DFT results

Task: estimate the r²SCAN+rVV10 result for CuCd2GaSe2S2 (Cm, monoclinic).
Answer: volume 23.0 Å³/atom

Task: estimate the r²SCAN result for Ca6ZrS8 (Fm-3m).
Answer: lattice thermal conductivity along a at 300 K by the Boltzmann equation in r2SCAN 5.92 W/(m K), lattice thermal conductivity along b at 300 K by the Boltzmann equation in r2SCAN 5.92 W/(m K), lattice thermal conductivity along c at 300 K by the Boltzmann equation in r2SCAN 5.92 W/(m K), free path beyond which half of the heat is carried at 300 K by the Boltzmann equation in r2SCAN 33.9 nm, mean lattice thermal conductivity with one isotope of each element at 300 K by the Boltzmann equation in r2SCAN 6.03 W/(m K) and share of the heat-carrying phonons' scattering that is by four-phonon collisions at 300 K by the Boltzmann equation in r2SCAN 7.0 %

Task: estimate the Ziman's formula (on r²SCAN's electron-phonon coupling, with PBEsol's spin-orbit correction) result for Ta2Ga5 (P4/mbm, tetragonal).
Answer: rise of the phonon-limited resistivity with temperature at 300 K in r2SCAN, with any correction for spin-orbit coupling 0.349 % per K

Q: What does r²SCAN give for BaCdOTe (P6_3mc, hexagonal)?
A: The formation energy is -1.75 eV/atom.